Calculated properties

At the DFT-r2SCAN level, an In atom (with a share of the trapped electrons; neighbours O at 2.09, 2.20, 2.20 and 2.46 Å; nearest metal In at 3.13 Å; 1.71 Å from the defect) at an O vacancy (charge 0; the missing O was bonded to 3 In and 1 Zn; nearest metals In at 1.7 Å, In at 2.2 Å, Zn at 2.3 Å, In at 2.7 Å and Zn at 3.4 Å) in amorphous In-Zn oxide (In:Zn = 2:1) (remark: such values missed their lab check, which had only other elements; a learned potential made the glass; it may ionize in a larger cell) shows a QCC C_Q for In-115 of -238 MHz and an electric field gradient asymmetry parameter of 0.35.
At the PBEsol on HSE06 geometries level, a nitrogen–yttrium defect pair (N_i–Y_Al) in AlN (charge +1, spin 1, about C1 symmetry, nucleus: Y with 6 N at 2.14 to 2.64 Å, part of the defect, 2.31 Å from the atom with the most spin) (remark: the isotropic part lacks core polarization) shows a ⁸⁹Y Fermi contact coupling a_iso of 4.49 MHz and a ⁸⁹Y uniaxial hyperfine constant (A∥ − a_iso)/2 of -2.34 MHz.
At the DFT-PBEsol level, Ti substituting for Sc at the coincidence interface of Al3Sc(111) with Ti(0001) (area per solute 0.87 nm², surface cell ratio 1:4, relative rotation 0°, residual Ti strain -1.6% / -1.6%) (remark: the same calculation in r2SCAN missed its lab check; an idealized interface, with no sites tried inside the Ti; the conductor would break within itself first) shows a ΔW_sep per solute atom (Rice-Wang), solute on the Ti fracture surface, negative for embrittlement of 3.25 eV.
At the RPBE level, cubic GaN (space group F-43m, no. 216) (under uniaxial tension along [100], all other stress components relaxed) shows a true tensile stress at 1% strain of 1.63 GPa, a true tensile stress at 2.5% strain of 4.23 GPa, a true tensile stress at 5% strain of 8.89 GPa, a true tensile stress at 7.5% strain of 13.9 GPa, a true tensile stress at 10% strain of 19.1 GPa and a true tensile stress at 12.5% strain of 24.5 GPa.
According to optB88-vdW//rev-vdW-DF2, the reaction SiC(CH3)(NCH3)2* → Me-amd* + Si* on Ni/Si-terminated NiSi(010) (axes b < a < c) (Me-amd: N,N'-dimethylacetamidinate) (remark: the same calculation in rev-vdW-DF2 missed its lab check; the surface itself rearranges; a pose that displaces a surface atom is lower) has an ETS − EIS, with the adsorbed reactant as initial state of 0.27 eV.
At the DD-PBE0 on r2SCAN geometries level, an Ru atom inserted into amorphous Sc2O3 (charge +3, Fermi level at the gap centre, ⟨lowest-energy site⟩ averaged over the simulation cells) (remark: not checked against measurements; a learned potential made the glass) shows a formation energy with μ_Ru set to the energy of an isolated Ru atom of -3.10 eV.
According to RPBE on r2SCAN geometries, a substitutional potassium impurity at the ruthenium site (K_Ru) in cubic RuAl (space group Pm-3m, no. 221) (remark: not checked against measurements; may not be converged with the cell's size) has a defect formation energy of dissolved K, chemical potentials fixed by bulk K and bulk Ru of 5.59 eV.
At the G0W0@ωB97X-D3(BJ)//ωB97X-D3(BJ) level, gaseous SiCl3(NEt2) (name: trichloro(diethylamino)silane) shows an ionisation energy of occupied level 7, counted from the highest, degenerate levels grouped of 12.9 eV, an ionisation energy of occupied level 8, counted from the highest, degenerate levels grouped of 13.5 eV, an ionisation energy of occupied level 9, counted from the highest, degenerate levels grouped of 13.5 eV, an ionisation energy of occupied level 10, counted from the highest, degenerate levels grouped of 14.0 eV, an ionisation energy of occupied level 11, counted from the highest, degenerate levels grouped of 14.1 eV and an ionisation energy of occupied level 12, counted from the highest, degenerate levels grouped of 14.4 eV.
At the PBEsol ΔSCF on r2SCAN+rVV10 geometries level, an As atom (bonded to 3 H, and to Ge of the surface) of intact adsorbed AsH3 on bare Ge(100) p(2×2) surface with tilted dimers (areal coverage of 0.78 per square nanometer) (remark: not checked against measurements; at best metastable, as a reacted form is lower) shows an As 3d5/2 binding energy shift relative to As bonded to 3 H in gas-phase AsH3 of -0.86 eV.
At the r2SCAN molecular dynamics level, the recoil ejection of Br from the surface of initially clean Al(110) with 2.2 Br atoms added per nm² (kick along the outward normal to the Br atom, which has 1 Br-Al bond to the surface and is outermost, 0.90 nm² cell at 0 K, one trajectory after a recoil of 3.346 eV, the departing fragment being the kicked atoms with any ligands that hung on them, less any that have broken away) shows a maximum backward pull on the departing fragment of 2.08 eV/Å and a rise of the departing fragment at the maximum attractive force of 1.66 Å.
At the DFT-r2SCAN level, a Zn atom (bonded to 4 O; 3.43 Å from the defect) at an O vacancy holding two H (charge +2; as one H on metal and a hydroxyl; the missing O was bonded to 4 Zn; nearest metals Zn at 1.7 Å, Zn at 2.0 Å, Zn at 2.2 Å, Zn at 2.6 Å and In at 3.1 Å) in amorphous In-Zn oxide (In:Zn = 1:5) (remark: such values missed their lab check; a learned potential made the glass; includes a lasting rearrangement of the glass) shows a ⁶⁷Zn quadrupole coupling constant (C_Q) of 18.5 MHz and an electric field gradient asymmetry parameter of 0.64.
At the PBEsol ΔSCF on r2SCAN+rVV10 geometries level, an O atom (in Br2HHfO; bonded to H and Hf, and to Hf of the surface) of the adsorbed product of the step O-HfBr3* + H2O → O-HfBr2(OH)* + HBr (earlier: HfBr4 binds at O-H and loses Br as HBr) on hydroxylated monoclinic HfO2(-111), with 2.3 terminal OH and 2.3 bridging OH per nm² (coverage 0.76 per nm²) (remark: not checked against measurements; the product may have lower forms) shows an O 1s binding energy shift relative to O bonded to 2 H in gas-phase H2O of -3.13 eV.
According to r2SCAN+rVV10, the band of the C-H stretch of CH3 bonded to Si (2 modes per cell) at the reacting site after the step SiMe3Cl → SiMe3* + Cl* on TiN(100) (bare) (A_cell = 1.2 nm²) (remark: not checked against measurements; the product may have lower forms) has an infrared intensity I⊥ (per cell, field perpendicular to the surface plane) of 5.7 km/mol.
According to rev-vdW-DF2, the band of the symmetric Al-C stretch of CH3 bonded to Al (mixed with the rock of CH3 bonded to Al; the higher in wavenumber of 2 such; one mode per cell) at the reacting site after the step O-SiMe3* + Al2Me6 → O-Al2Me5* + SiMe4 (earlier: SiMe3(NMe2) binds at O-H and loses NMe2 as HNMe2) on OH-terminated α-cristobalite SiO2(101) with 4.9 single Si-OH groups per nm² (A_cell = 1.6 nm²) (remark: such values missed their lab check in r2SCAN+rVV10; the product may have lower forms) has a ν̃_harm of 578 cm^-1.
At the r2SCAN ΔSCF level, an In atom (neighbours O at 2.11, 2.12, 2.14 and 2.19 Å; H at 1.82 Å; nearest metal Zn at 2.95 Å; 1.82 Å from the defect) at interstitial H (charge -1; as H on metal; nearest metals In at 1.8 Å, Zn at 2.0 Å, Ga at 2.7 Å, In at 2.8 Å and Zn at 2.9 Å) in amorphous In-Ga-Zn oxide (In:Ga:Zn = 3:1:2) (remark: not checked against measurements; a learned potential made the glass; usually not the lowest form at this charge; includes a lasting rearrangement of the glass; without the cell's charged background, about 0.2 eV higher per unit of positive charge) shows an In 3d core-level shift (CLS) from the mean In binding energy in the pristine film of -0.13 eV.
At the DFT-HSE06 level, a scandium–chlorine defect pair (Sc_Zr–Cl_O) in monoclinic ZrO2 (charge +1, spin 1/2, on the O site with 3 Zr at a mean 2.09 Å, about C1 symmetry, nucleus: O with 4 Zr at 2.16 to 2.27 Å, 2.82 Å from the atom with the most spin) (remark: this charge is never the stable one) shows a Fermi contact hyperfine coupling a_iso of ¹⁷O of -4.48 MHz, a ¹⁷O anisotropic hfi parameter (A∥ − a)/2 of -3.69 MHz, a ¹⁷O CQ of -0.87 MHz, an asymmetry parameter η of 0.20, an atomic spin population (Voronoi partitioning) of 0.019 electrons and a s-orbital spin population in the atom's PAW sphere of 0.001 electrons.